crystal, symmetry, system, experiment, method, remark, result
orthorhombic TaNiTe5, #63, -, -, r2SCAN + spin-orbit coupling, "The undoped crystal's own electrons and holes change the coefficient by 10 μV/K or more up to 10²¹ per cm³ at 300 K, up to 10²¹ at 600 K and up to 10²¹ at 900 K, and the second set's often at heavier doping and lower temperature too. Those values, of which some even have their sign reversed, hang on the overlap, and on giving electrons and holes the same relaxation time. r2SCAN can close a real gap. HSE06 gives these bands no gap", ratio of c-axis electrical conductivity to relaxation time at 300 K without doping 120 ×10¹⁸ per Ω m s; ratio of c-axis electrical conductivity to relaxation time at 600 K without doping 120 ×10¹⁸ per Ω m s; ratio of c-axis electrical conductivity to relaxation time at 900 K without doping 120 ×10¹⁸ per Ω m s
La3Ta2N5Se2, I4/mmm, -, -, r2SCAN + spin-orbit coupling, "The undoped crystal's own electrons and holes change the coefficient by 10 μV/K or more up to 10¹⁹ per cm³ at 600 K and up to 10²⁰ at 900 K, and the second set's often at heavier doping and lower temperature too. Those values, of which some even have their sign reversed, hang on the gap, and on giving electrons and holes the same relaxation time. r2SCAN usually makes a gap too narrow. HSE06 gives these bands a gap of 0.72 eV", undoped Seebeck coefficient at 300 K -211 uV/K; undoped Seebeck coefficient at 600 K -142 uV/K; undoped Seebeck coefficient at 900 K -98 uV/K
kesterite Ag2ZnSiSe4, -, electrons, -, r2SCAN + spin-orbit coupling, -, S at carrier concentration 1e+18 cm⁻³ and T = 300 K -246 uV/K; S at carrier concentration 1e+19 cm⁻³ and T = 300 K -89 uV/K; S at carrier concentration 1e+20 cm⁻³ and T = 300 K -24 uV/K
orthorhombic Ca2PO3N, #62, electrons, -, HSE06 + spin-orbit coupling, -, (S²σ/τ)_max at T = 300 K 4.8 ×10¹⁰ W/(m K² s); (S²σ/τ)_max at T = 600 K 13 ×10¹⁰ W/(m K² s); (S²σ/τ)_max at T = 900 K 23 ×10¹⁰ W/(m K² s)
trigonal elemental sulfur, #154, -, "S (orthorhombic, Fddd): refractive index = 2.04 (at 589 nm, single value); S (rhombic, Fddd): size of the birefringence = 0.29 (at 589 nm)", HSE, -, electronic contribution to the dielectric constant 5.00; refractive index 2.24; refractive index anisotropy (Δn) 0.813; sub-gap reflectivity R 0.146; α_e 3.25 Å³ per formula unit
orthorhombic indium antimonate, #65, -, -, r²SCAN, -, c_V(298 K) 0.371 J/(g K)
monoclinic Cs3Ba2USe6, #12, at 300 K, -, r2SCAN+rVV10, -, median free path of the heat carriers 17 nm; median v_g of heat-carrying phonons 1.4 km s⁻¹; median lifetime of the phonons responsible for heat conduction 11 ps
monoclinic lutetium digermanate, #12, -, -, r²SCAN, without LO-TO splitting, maximum zone-center phonon frequency (no LO-TO splitting) 986 cm^-1
orthorhombic Ca4NF5, #71, electrons, -, r2SCAN + spin-orbit coupling, -, (S²σ/τ)_max at T = 300 K 3.1 ×10¹⁰ W/(m K² s); (S²σ/τ)_max at T = 600 K 8.4 ×10¹⁰ W/(m K² s); (S²σ/τ)_max at T = 900 K 15 ×10¹⁰ W/(m K² s)
monoclinic BaAg2SiSe2S2, #5, holes, -, HSE06 + spin-orbit coupling, -, S at carrier concentration 1e+18 cm⁻³ and T = 600 K 470 uV/K; S at carrier concentration 1e+19 cm⁻³ and T = 600 K 276 uV/K; S at carrier concentration 1e+20 cm⁻³ and T = 600 K 109 uV/K
SrCaZnSb2, Cmc21, at 600 K, -, r2SCAN+rVV10, -, ω at 50% κ_ph accumulation 43 cm^-1; ω at 90% κ_ph accumulation 133 cm^-1
orthorhombic Ag2SiTe2Se, #36, -, -, r2SCAN + spin-orbit coupling, "The undoped crystal's own electrons and holes change the coefficient by 10 μV/K or more up to 10¹⁸ per cm³ at 600 K and up to 10¹⁹ at 900 K, and the second set's often at heavier doping and lower temperature too. Those values hang on the gap, and on giving electrons and holes the same relaxation time. r2SCAN usually makes a gap too narrow. HSE06 gives these bands a gap of 1.03 eV", undoped Seebeck coefficient at 600 K -330 uV/K; undoped Seebeck coefficient at 900 K -146 uV/K
rhombohedral Zr3O, #167, -, -, r²SCAN, -, phonon cutoff energy 54 meV
triclinic AgIn3Se5, #1, holes, -, HSE06 + spin-orbit coupling, -, (S²σ/τ)_max at T = 300 K 7.7 ×10¹⁰ W/(m K² s); (S²σ/τ)_max at T = 600 K 22 ×10¹⁰ W/(m K² s); (S²σ/τ)_max at T = 900 K 35 ×10¹⁰ W/(m K² s)
monoclinic Cu2HfTe3, #12, at 600 K, -, r²SCAN, -, median free path of the heat carriers 25 nm; median v_g of heat-carrying phonons 1.7 km s⁻¹; median lifetime of the phonons responsible for heat conduction 14 ps
rhombohedral TlSmTe2, #166, -, -, r2SCAN+rVV10, -, rms vibrational amplitude of thallium along a single axis at T = 298 K 0.150 angstrom; rms vibrational amplitude of samarium along a single axis at T = 298 K 0.101 angstrom; rms vibrational amplitude of tellurium along a single axis at T = 298 K 0.102 angstrom
MAX-phase niobium gallium carbide, -, -, -, r²SCAN, -, dν/dP of the highest-wavenumber mode 3.5 cm-1/GPa; Grüneisen parameter of the highest-frequency mode 1.01; lowest Grüneisen parameter among modes from 50 cm-1 upward 0.85; B 186 GPa
tetragonal Hf2Pt2GaSb, #122, holes, -, HSE06 + spin-orbit coupling, -, S at carrier concentration 1e+18 cm⁻³ and T = 900 K 656 uV/K; S at carrier concentration 1e+19 cm⁻³ and T = 900 K 476 uV/K; S at carrier concentration 1e+20 cm⁻³ and T = 900 K 281 uV/K; S at carrier concentration 1e+21 cm⁻³ and T = 900 K 110 uV/K
wurtzite beryllium monosulfide, -, electrons, -, HSE06 + spin-orbit coupling, -, S at carrier concentration 1e+18 cm⁻³ and T = 300 K -440 uV/K; S at carrier concentration 1e+19 cm⁻³ and T = 300 K -247 uV/K; S at carrier concentration 1e+20 cm⁻³ and T = 300 K -88 uV/K; S at carrier concentration 1e+21 cm⁻³ and T = 300 K -63 uV/K
monoclinic Ba6O5F, #12, -, -, r²SCAN, "may be too low, without LO-TO splitting", max. phonon frequency 333 cm^-1
orthorhombic Cd2(SeO3)F2, #62, -, -, r²SCAN, -, rms vibrational amplitude of cadmium along a single axis at T = 298 K 0.100 angstrom; rms vibrational amplitude of selenium along a single axis at T = 298 K 0.095 angstrom; rms vibrational amplitude of oxygen along a single axis at T = 298 K 0.126 angstrom; rms vibrational amplitude of fluorine along a single axis at T = 298 K 0.131 angstrom
TiFe4Ga, F-43m, -, -, GGA-PBEsol, -, λ_ep (minority spin) 0.39; transport e-ph coupling strength of minority-spin electrons 0.38
rhombohedral LaMoN3, #161, -, -, r²SCAN, signs depend on the cell's orientation, nonlinear optical coefficient d33 98.2 pm/V; nonlinear optical coefficient d31 48.3 pm/V; nonlinear optical coefficient d22 -1.06 pm/V
RbZnP3O9, R32, -, -, r²SCAN, has imaginary modes; without LO-TO splitting, maximum zone-center phonon frequency (no LO-TO splitting) 1264 cm^-1